Formula	Symmetry	Functional	Calculated E_g [eV]
Ti4Ni3Rh2	C2/m	r2SCAN	0.0